r2SCAN+D3(BJ) gives Pt4Se7Te [Cm] (biaxially strained by -1.6% in the (001) plane) a volume per atom of 20.9 Å³ per atom.

WC predicts that MnO2Pt [P4/mmm] has a computed E_gap of 0.00 eV.

RPBE predicts that Ag2GaInO4 [P2/m] has a volume per atom of 14.3 Å³ per atom.

DFT (r2SCAN) predicts that rocksalt CsI (biaxially strained by +1.5% in the (001) plane) has a lowest zone-centre optic mode frequency (negative when imaginary) of 55.08 1/cm.

DFT-LDA gives As2Cu3K3 [R-3m] (biaxially strained by +3% in the (0001) plane) a computed E_gap of 1.23 eV.

HSE06@PBE gives InAlSb2 [R3m] a computed E_gap of 0.77 eV.

DFT (PBEsol) gives HfS8Zr3 [I-42m] (at p = 1 GPa) a directional harmonic mean hole mass ⟨1/mh*⟩⁻¹ of 0.394 mₑ.

WC gives Co2Fe3Pt [P4/mmm] a magnetization M of 2.00 μ_B/atom.

DFT (r2SCAN) gives CaCuO2 [P4/mmm] a density of states within about 0.2 eV of the Fermi energy of 0.170 states/eV per atom and an average Fermi velocity of 6.891 10⁵ m/s.

r2SCAN+D3(BJ) gives BiSe [F-43m] (remark: doubtful: it includes the strain energy of another functional's geometry) a ΔHf of 0.14 eV per atom. When BiSe (P-3m1) is measured, the formation enthalpy is -44 kJ/mol (298.15 K, solution calorimetry).

PET-MAD-S 1.6 (machine-learned potential) predicts that Ti2W5 [Fmmm] (remark: without LO-TO splitting) has a highest-frequency Γ mode without LO–TO splitting of 221 1/cm.

PBEsol+SOC predicts that Al2NiRu [P4/mmm] (biaxially strained by -0.8% in the (001) plane) has a computed E_gap of 0.00 eV.

DFT (PBE) gives L21 AlCrFe2 (remark: doubtful) a density of states within about 0.4 eV of the Fermi energy of 0.938 states/eV per atom.

MACE-MPA-0 (machine-learned potential) predicts that B4MoTa [Pmmm] has a lowest zone-centre optic mode frequency (negative when imaginary) of 71.80 1/cm.

DFT (PBEsol) predicts that B1 PbSe has a lattice parameter along the a axis of 6.098 angstrom, a D_calc of 8.384 g/cc and a mean nearest-neighbor separation of 3.049 angstrom. Experiment gives it a = 6.125 Å (cubic) and a density of 8.15 g/cm³ (cubic).

PET-MAD-S 1.6 (machine-learned potential) gives GeMg2N4Sn [Pc] a bulk modulus of 138 GPa.